formula, symmetry, case, theory, remark, result
trigonal Sc2Au3In, P-3m1, -, DFT-PBEsol, -, density of states within about 0.4 eV of the Fermi level 0.509 states/eV per atom
orthorhombic KBa2BiO5, Immm, "S-on-O substitution (S_O) (next to 1 Bi), 1-in-20 replacement", DFT-PBEsol, -, substitution energy 1.8 eV
triclinic Cu2InAlS2Se2, P1, "Ti-on-In substitution (Ti_In), 1-in-4 replacement", DD-RSH-CAM, -, calculated widest gap near the Fermi level 2.204 eV; calculated gap between filled and empty levels 2.204 eV; net spin moment of the cell 1 μB; largest spin moment on one atom 0.928 μB
rhombohedral Zr4RhCu3, R-3m, "neutral vacancy on the Cu sublattice (V_Cu) (next to 6 Cu and 8 Zr), supercell size: 32 atoms", DFT-r2SCAN, -, density of states within about 0.4 eV of the Fermi level 0.862 states/eV per atom
orthorhombic MnAu2, Pnma, "neutral He interstitial (He_i), supercell size: 24 atoms", DFT-r2SCAN, -, density of states within about 0.4 eV of the Fermi level 0.360 states/eV per atom; net spin moment of the cell 0.025 μB; largest spin moment on one atom 4.357 μB
tetragonal Ca5Ga, P4/mmm, "(101) facet, 10.9 Å slab", optB88-vdW, doubtful: it includes the strain energy of another functional's geometry, surface energy 0.9 J/m2
GaAl2P2As, Cm, "neutral P vacancy (next to 2 Al and 2 Ga), 36-atom cell", DFT (LDA), doubtful, net spin moment of the cell 0.001 μB; largest spin moment on one atom 0.000 μB
trigonal TlMnVCl6, P312, "(11-20) facet, 6.3 Å slab", SevenNet-0 (machine-learned potential), -, surface energy 0.1 J/m2
orthorhombic Mg4NiRhCo2Sb4, I222, -, HISS, doubtful: it includes the strain energy of another functional's geometry, energy of mixing from Mg2RhCoSb2 and Mg2NiCoSb2 in the Ibam structure -23.43 meV/atom
perovskite zinc metagermanate, Pnma, "(001) facet, 5.0 Å slab", DFT (LDA), -, ionization energy 6.7 eV
G-phase Ti6Co7Al16, -, "Zn-on-Co substitution (Zn_Co) (site 1 of 2), 1-in-7 replacement", AM05, -, density of states within about 0.4 eV of the Fermi level 0.565 states/eV per atom
Ta3WRu2, P4/mmm, "neutral Ru-on-Ta antisite (14-fold site), 24-atom cell, from the pure elements", DFT-r2SCAN, -, defect formation energy 1.3 eV
hexagonal SrZn5, P6/mmm, "Pd-on-Zn substitution (Pd_Zn) (6-fold site), 1-in-30 replacement", r2SCAN+SOC, -, substitution energy -0.8 eV
orthorhombic Ni5Al3, Cmmm, -, HISS, -, calculated band gap 0.0 eV
orthorhombic BaSr3SeTe3, Amm2, -, DFT-r2SCAN, -, hole mass (harmonic mean over directions) 0.424 m_e; shear modulus (Hill average) 22.36 GPa; Young's modulus (Hill average) 55.48 GPa; energy of mixing from Ba4SeTe3 and Sr4SeTe3 in the Cmmm structure 5.893 meV/atom; Poisson's ratio (Hill average) 0.241; longitudinal speed of sound in a polycrystal 3.707 km/s
CuAl5, -, "thin (110)-oriented layer, ~9 Å slab cut parallel to {111} of the cubic parent structure, with Ga occupying the outermost Al sites", HSEsol, -, density of states within about 0.2 eV of the Fermi level 0.330 states/eV per atom